Computed values

## CdPtRh2O6 (space group Cmmm), S substituting for O (2-fold site), 1 in 24
SCAN+rVV10 results
electronic DOS in a window of about ±0.4 eV centered on the Fermi energy: 0.581 states/eV per atom

## cubic SnBaO$_3$ (space group Pm$\bar{3}$m), Co substitutional on Sn (CoSn), 1 out of 8
r2SCAN results
total spin magnetic moment of the cell: 5 μ_B
largest atomic spin magnetic moment: 3.235 μ_B

## (0001)-oriented Cu$_2$Ir surface (space group P$\bar{3}$m1), 18.8-Å-thick slab
WC results
remark: doubtful: it includes the strain energy of another functional's geometry
γ$_{surf}$: 1.9 J/m2

## stannite Cu2ZnGeS4 (space group I-42m), Si substituting for Ge, 1 in 5
BEEF-vdW results
substitutional energy: -0.8 eV

## HfTiIr4Ga2 (space group Cmmm)
PET-OMat-S (machine-learned potential) results
formation energy: -0.8 eV/atom

## Pt$_4$Ti$_4$GeSi$_3$ (space group R3m), neutral Ti-site vacancy (VTi) (site 4 of 4), calculated in a cell of 36 atoms
r2SCAN results
mean outward NN displacement Δr around the defect: -0.062 Å
maximum atomic displacement in the host lattice: 0.089 Å

## (110)-oriented AlMn$_2$Mo surface (space group Fm$\bar{3}$m), 6.2-Å-thick slab
PET-OMat-S (machine-learned potential) results
γ$_{surf}$: 2.3 J/m2

## K2BaCd2Te4 (space group C2/m), (010) surface, 4.6 Å film
HISS results
ionization energy: 5.2 eV

## (100)-oriented GaInZn$_2$Sr surface (space group I4mm), 8.8-Å-thick slab
r2SCAN results
electronic DOS in a window of about ±0.2 eV centered on the Fermi energy: 0.435 states/eV per atom

## VW$_3$S$_7$Se (space group Pm), neutral S-site vacancy (v$_\text{S}$) (site 1 of 7), calculated in a cell of 24 atoms
r²SCAN+D3(BJ) results
mean outward NN displacement Δr around the defect: 0.040 Å
maximum atomic displacement in the host lattice: 0.139 Å

## (100)-oriented GaIn$_2$AsSb$_2$ surface (space group I$\bar{4}$m2), 4.4-Å-thick slab
mBEEF results
calculated energy band gap: 1.0 eV

## (100)-oriented Al$_4$Ni$_2$CoIr surface (space group I4mm), 10.0-Å-thick slab
PET-OMat-S (machine-learned potential) results
γ$_{surf}$: 1.7 J/m2

## (100)-oriented IrCs$_2$ClBr$_5$ surface (space group I4mm), 14.7-Å-thick slab
BEEF-vdW results
electron work function: 6.1 eV

## (11$\bar{2}$0)-oriented ordered HfAs$_{0.5}$P$_{0.5}$ surface (space group P6$_3$/mmc), 5.5-Å-thick slab
PET-MAD-S 1.6 (machine-learned potential) results
γ$_{surf}$: 1.9 J/m2

## Ga$_7$Pt$_4$Sr$_3$ (space group P$\bar{1}$)
r2SCAN results
electronic DOS in a window of about ±0.4 eV centered on the Fermi energy: 0.398 states/eV per atom

## ordered VSe$_{0.75}$S$_{0.25}$ (space group Pm)
r2SCAN results
cell volume per atom: 15 Å^3/atom

## SrCa3Au4 (space group P4/mmm), neutral Ca-on-Au antisite, 32-atom cell
PBEsol results
electronic DOS in a window of about ±0.4 eV centered on the Fermi energy: 0.632 states/eV per atom

## (100)-oriented AuCaSr$_2$ surface (space group Pnma), 11.9-Å-thick slab
r2SCAN results
γ$_{surf}$: 0.6 J/m2

## Ni$_6$Fe$_3$Mn (space group P2$_1$/m)
PET-OMat-S (machine-learned potential) results
bulk modulus: 170 GPa

## Ag$_8$Pt (space group I4/mmm), Pd substitutional on Ag (PdAg) (next to 10 Ag and 2 Pt), 1 out of 24
r2SCAN results
lattice constant a: 8.619 Å
lattice constant c: 4.087 Å
doped-site bond distance d$_{avg}$, averaged over the 12 nearest neighbours: 2.864 Å
lattice volume change on a per-atom basis: -0.603 %

## PdSrSb, (11$\bar{2}$0) slab, approximately 9 Å thick, indexed in the ordered unit cell, with As on the outermost Sb sites
BLYP results
electron work function: 3.0 eV

## NaCl-type SnSe, As substitutional on Sn (AsSn), 1 out of 16
HSE06 results
calculated energy gap between occupied and unoccupied states: 0.000 eV
calculated width of the largest electronic gap close to E$_F$: 0.240 eV
experimental value: undoped SnSe (orthorhombic distorted rocksalt): band gap 0.9 eV

## (100)-oriented Bi$_3$Pd$_2$Sr$_2$ surface (space group C2/m), 10.6-Å-thick slab
r2SCAN results
γ$_{surf}$: 0.4 J/m2

## Pb$_5$GaSTe$_5$ (space group P1), dopants on nearby sites
PBEsol results
remark: doubtful: the reference from which the result counts may be unsound
pair interaction energy E$_{int}$ (negative values indicate attraction): -0.130 eV

## Al$_2$W$_2$MoTa$_3$ (space group I4mm)
MACE-MPA-0 (machine-learned potential) results
cell volume per atom: 16 Å^3/atom

## (001)-oriented Al$_2$GeO$_5$ surface (space group Cmcm), 14.2-Å-thick slab
PBEsol+D3 results
E$_{vac}$ − E$_{CBM}$: 4.5 eV

## AlRu$_4$Nb$_3$ (space group P4/mmm), neutral antisite Al on the Nb sublattice (AlNb) (14-fold site), calculated in a cell of 32 atoms
HSE06 results
electronic DOS in a window of about ±0.4 eV centered on the Fermi energy: 0.528 states/eV per atom

## Sc2AsSe, (11-20) film, about 10 Å thick ({110} on the underlying cubic axes), with Bi for the outermost Sc
PBEsol results
electron work function: 3.7 eV

## (100)-oriented HfGeO$_4$ surface (space group P$\bar{4}$2$_1$m), 11.6-Å-thick slab
HISS results
E$_{vac}$ − E$_{CBM}$: 3.5 eV

## InGaPSb (space group Cm), Cd substituting for In (next to 1 P and 3 Sb), 1 in 9
SCAN+rVV10 results
remark: doubtful: it includes the strain energy of another functional's geometry
substitutional energy: 0.5 eV

## (110)-oriented half-Heusler BiNiSc surface, 4.4-Å-thick slab
PBEsol+DMFT results
largest lasting magnetic moment of any d shell in the paramagnetic regime: 0.025 μ_B
largest equal-time local magnetic moment of any d shell: 0.954 μ_B

## Cr$_6$MgP$_4$ (space group P$\bar{6}$m2), neutral Cr-site vacancy (VCr) (4-fold site), 33-atom host supercell, chemical potentials taken from the elemental phases
PET-OMat-S (machine-learned potential) results
ΔE$_f$: 0.9 eV